Calculated properties

## LaRu4P12 in Im-3, -1.5% biaxial strain in the (001) plane, other dimensions held
optB88-vdW results
density of states within about 0.4 eV of the Fermi level: 0.175 states/eV per atom
energy relative to the unstrained cell: 8.704 meV/atom
mean in-plane stress, positive in tension: -6.066 GPa

## orthorhombic osmium diboride
r2SCAN results
density of states within about 0.4 eV of the Fermi level: 0.200 states/eV per atom
melting point: 2144 K
measured: melting point 1870 °C, or 2143 K

## Si3C2Ge in P3m1
MS2 results
density of states within about 0.4 eV of the Fermi level: 0.229 states/eV per atom

## 3C-barium ruthenium trioxide
PBE results
density of states within about 0.4 eV of the Fermi level: 0.576 states/eV per atom
spin polarisation near the Fermi level: -1.63 %
largest spin moment on one atom: 1.109 μB

## Bi2Sr2CaCu2O8 in I4/mmm, at 1.5 GPa
optB88-vdW results
density of states within about 0.4 eV of the Fermi level: 0.164 states/eV per atom

## CsFe2SiAs in I4mm, no spin
SCAN results
density of states within about 0.4 eV of the Fermi level: 0.957 states/eV per atom

## GeSi3C3Sn in Pm, +1.5% uniaxial strain along [001]
r2SCAN results
density of states within about 0.4 eV of the Fermi level: 0.082 states/eV per atom
energy relative to the unstrained cell: 2.765 meV/atom
uniaxial stress, positive in tension: 4.208 GPa

## Cu6TeSe5 in P3m1
PBE results
density of states within about 0.4 eV of the Fermi level: 0.358 states/eV per atom

## Sn2SSeTe2 in C2/m
PBEsol results
density of states within about 0.4 eV of the Fermi level: 0.325 states/eV per atom

## Co3NiSi8 in Cmmm, -1.6% biaxial strain in the (001) plane
PBEsol results
density of states within about 0.4 eV of the Fermi level: 0.252 states/eV per atom
energy relative to the unstrained cell: 7.416 meV/atom
mean in-plane stress, positive in tension: -5.950 GPa

## Mo2Ti2S7Se in P3m1
PBE+D3(BJ) results
density of states within about 0.4 eV of the Fermi level: 0.263 states/eV per atom

## MoRuN2 in Cmc21, +2% biaxial strain in the (001) plane, other dimensions held
PBE results
density of states within about 0.4 eV of the Fermi level: 0.658 states/eV per atom
energy relative to the unstrained cell: 11.76 meV/atom
mean in-plane stress, positive in tension: 8.572 GPa

## TiSiGe in C2/m, +2.4% biaxial strain in the (001) plane
WC results
density of states within about 0.4 eV of the Fermi level: 0.376 states/eV per atom

## dicobalt silicate in Fd-3m
PBE results
density of states within about 0.4 eV of the Fermi level: 0.596 states/eV per atom
spin polarisation near the Fermi level: -97.96 %
largest spin moment on one atom: 2.593 μB
measured: Co2SiO4 (Pnma): ordered moment 3.87 μB (single crystal, for Co, 2.5 K, Co1 (4a) site, neutron diffraction)

## FeCo3S8 in R-3
PBE results
density of states within about 0.4 eV of the Fermi level: 0.457 states/eV per atom
spin polarisation near the Fermi level: 54.99 %
largest spin moment on one atom: 0.841 μB

## TaCo4Al in P-3m1, spins ferromagnetic
LDA results
density of states within about 0.4 eV of the Fermi level: 1.280 states/eV per atom
spin polarisation near the Fermi level: -12.18 %
largest spin moment on one atom: 0.841 μB

## Hf3NbN4 in P-1, C2/m order with 42% unlike pairs
r2SCAN results
density of states within about 0.4 eV of the Fermi level: 0.289 states/eV per atom

## SnSi5C4Ge2 in P3m1
PBE results
density of states within about 0.4 eV of the Fermi level: 0.178 states/eV per atom

## La2IrIn8 in P4/mmm, +3.6% biaxial strain in the (001) plane
optB88-vdW results
density of states within about 0.4 eV of the Fermi level: 0.493 states/eV per atom
energy relative to the unstrained cell: 21.74 meV/atom
mean in-plane stress, positive in tension: 3.405 GPa

## NbRuN2 in P-6
PBE results
density of states within about 0.4 eV of the Fermi level: 0.630 states/eV per atom

## PdNi3GeSi in Pmma
revPBE results
density of states within about 0.4 eV of the Fermi level: 0.587 states/eV per atom

## CuInSnO4 in Pmc21, at 5 GPa
PBEsol results
density of states within about 0.4 eV of the Fermi level: 0.187 states/eV per atom

## Mn5C2 in C2/c, +1.5% biaxial strain in the (001) plane
PBE results
density of states within about 0.4 eV of the Fermi level: 1.139 states/eV per atom

## AgLiSb2Br12 in R-3m, at 5 GPa
PBE+D3(BJ) results
remark: doubtful
density of states within about 0.4 eV of the Fermi level: 0.364 states/eV per atom